First-principles data

When V2RhAuNi8 (space group P-4m2) is calculated with MACE-MPA-0 (machine-learned potential), the elastic constant C44 is 103.9 GPa, the Poisson's ratio (Hill average) is 0.312, the longitudinal speed of sound in a polycrystal is 5.928 km/s, the transverse speed of sound in a polycrystal is 3.099 km/s and the elastic Debye temperature is 448.4 K.
We ran GGA-PBEsol on Al2MoRh3 (space group P4/mmm) and found that its elastic constant C44 is 159.6 GPa, its Poisson's ratio (Hill average) is 0.263, its longitudinal speed of sound in a polycrystal is 6.681 km/s, its transverse speed of sound in a polycrystal is 3.788 km/s and its elastic Debye temperature is 526.8 K.
When Ti5W2 (space group I4/mmm) is calculated with PET-OMat-S (machine-learned potential), the elastic constant C44 is 52.54 GPa, the Poisson's ratio (Hill average) is 0.363, the longitudinal speed of sound in a polycrystal is 4.462 km/s, the transverse speed of sound in a polycrystal is 2.069 km/s and the elastic Debye temperature is 270.3 K.
When Ru4SnZn3 (space group I4/mmm) is calculated with SevenNet-0 (machine-learned potential), the elastic constant C44 is 42.08 GPa, the Poisson's ratio (Hill average) is 0.404, the longitudinal speed of sound in a polycrystal is 4.706 km/s, the transverse speed of sound in a polycrystal is 1.889 km/s and the elastic Debye temperature is 260.0 K.